DFT results

When TaNbRu2Co2Al2 (P-4m2, No. 115) (2 + 2 superlattice) is calculated with PBEsol, the formation enthalpy is -0.50 eV per atom.
When Na4SiGeO6 (Cm, No. 8) (2 + 2 superlattice) is calculated with HSE06, the electron band mass is 0.47 m₀.
We ran PET-MAD-S 1.6 (machine-learned potential) on BaPdAgBiSb (Pma2, No. 28) (2 + 2 superlattice) and found that its V/N is 26.7 Å3/atom.
When L10 NiFe (P4/mmm, No. 123) is calculated with PBEsol, the net magnetic moment μ is 1.58 μB per atom. When Fe0.5Ni0.5 (alloy, Fm-3m) is measured, the saturation moment per atom is 1.56 μB (single crystal, 300 K, disordered, volume magnetization).
When Fe2ZnSi (P4/mmm, No. 123) is calculated with WC, the D(E) averaged from about 0.4 eV below to about 0.4 eV above EF is 0.940 states/eV per atom, the spin polarization near the Fermi level is -50.87 % and the maximum site-projected spin moment is 0.709 μB.
When Pd2AgHg (P4/mmm, No. 123) is calculated with HSE12s, the calculated bandgap energy is 0.00 eV.
We ran RS-DDH on AlGaSSe2 (Imm2, No. 44) (1 + 1 superlattice) and found that its calculated bandgap energy is 3.21 eV.
When a nanosheet of Po3Bi2 (two layers, turned 180°, Po over a deeper Po) is calculated with TM, the calculated Eg (direct) is 0.454 eV.
We ran HSE06 on Tm2PdPtSb2 (P-4m2, No. 115) (1 + 1 superlattice) and found that its maximum site-projected spin moment is 1.978 μB.
We ran MACE-MPA-0 (machine-learned potential) on TiNbFe3Pt3 (Pmm2, No. 25) (1 + 1 superlattice) and found that its V/N is 14.2 Å3/atom.
We ran r2SCAN+SOC on Hf2Ru2SiGe (P-6m2, No. 187) (1 + 1 superlattice) and found that its V/N is 16.2 Å3/atom.
We ran HSE06 on Na2GeO3 (Cmc21) and found that its calculated bandgap energy is 4.91 eV.